transition-state theory on HSE06-D3(BJ)//r2SCAN+rVV10 predicts that the reaction O-H* + GaMe3 → O-GaMe2* + CH4 (GaMe3 = trimethylgallium) on a-SiO₂ with a surface OH coverage of 4.1 per nm² (1.45 nm² cell, gas at 10 Pa) (remark: r2SCAN+rVV10 missed its lab check on sticking probabilities; one patch of a glass that a learned potential made; the slab has a lower form) has a log10 of the site-normalized net reaction rate in s⁻¹ at 150 °C, with competing channels neglected of 3.6, a log10 of the site-normalized net reaction rate in s⁻¹ at 250 °C, with competing channels neglected of 2.7, a log10 of the site-normalized net reaction rate in s⁻¹ at 350 °C, with competing channels neglected of 2.1 and a log10 of the site-normalized net reaction rate in s⁻¹ at 450 °C, with competing channels neglected of 1.7.